DFT results

bare Ru(0001), reaction AlMe2(OiPr) → AlMe(OiPr)* + Me* (AlMe2(OiPr) = isopropoxodimethylaluminium) at a full inhibitor layer of aniline (bound by aniline → C6H6N* + ½ H2; 1.9 per nm²), 1.57 nm² cell, gas at 10 Pa by transition-state theory on rev-vdW-DF2//r²SCAN+rVV10 (remark: not checked against measurements; the product can fall back, so it assumes a further step that takes 1 s; with estimated vibrations) -> log10 of the site-normalised net rate (s⁻¹) at 150 °C, parallel reactions not considered -5.1, log10 of the site-normalised net rate (s⁻¹) at 250 °C, parallel reactions not considered -4.2, log10 of the site-normalised net rate (s⁻¹) at 350 °C, parallel reactions not considered -5.5
dissociative electron ionisation of isolated Ni(NH2) (products: Ni, NH2⁺, 2 e⁻) by CCSD(T)//ωB97X-D3(BJ) (remark: not checked against measurements; spin-contaminated) -> reaction threshold energy from thermochemistry at 0 K 14.01 eV
a free-standing (-111) film of 5 cation layers cut from monoclinic (P21/c) ZrO2, in-plane lattice relaxed, with areas as cut, bare by r²SCAN+rVV10 (remark: not checked against measurements) -> effective coordination number (ECoN) of cation layer 1, counted from the surface (average of the two surfaces) 5.8, effective coordination number (ECoN) of cation layer 2, counted from the surface (average of the two surfaces) 6.8, effective coordination number (ECoN) of cation layer 3, counted from the surface (average of the two surfaces) 6.8
N vacancy close to the Si(001)/Si4O5N2 interface, Δz = 0.6 Å into Si from interface 1, site with coordination 3 (all Si) by DFT (r2SCAN) (remark: one site in one model; the carrier is trapped on other atoms nearby; the same calculation in HSE06 missed its lab check) -> (0/-1) charge transition level above the Si VBM 0.22 eV
*SiBr3 → *SiBr2 + *Br over W(110) by RPBE//rev-vdW-DF2 (remark: a reactant or product has no intact minimum; further bonds break past the saddle) -> ETS − EIS, with the adsorbed reactant as initial state 0.04 eV
S substituting for Si at the Σ11 (113)[1-10] symmetric tilt grain boundary in fluorite NiSi2, substituting on the most compressed Si site, one solute atom per 0.72 nm² by DFT (r2SCAN) (remark: not checked against measurements) -> solute segregation energy, referenced to a substitutional site in bulk NiSi2 (negative values favour segregation) -0.02 eV
Pt2Al3 (space group P-3m1), averaged over orientations, single crystal with fully diffuse surfaces by r²SCAN + a Boltzmann size-effect model (remark: not checked against measurements; its bulk resistivity comes from a calculation that missed its lab check) -> thin-film resistivity at 295 K and 5 nm thickness 22.9 micro-ohm cm, thin-film resistivity at 295 K and 10 nm thickness 15.4 micro-ohm cm, thin-film resistivity at 295 K and 20 nm thickness 11.1 micro-ohm cm, thin-film resistivity at 295 K and 50 nm thickness 8.29 micro-ohm cm
c-Si, pair made of a substitutional S atom and C at an interstitial site, net spin moment: 1 μB for charge +1, 0 μB for charge 0 by hybrid DFT (HSE06) (remark: the same atoms are lower as another defect; such energies were too low in their lab check) -> vertical emission energy for radiative capture of an electron by the defect in charge state +1 0.86 eV, vertical optical transition energy for electron ionization at q = 0 1.08 eV, photon energy of vertical emission on hole capture at charge 0, if radiative 0.06 eV, optical ionization energy (vertical) for hole detrapping from charge +1 0.28 eV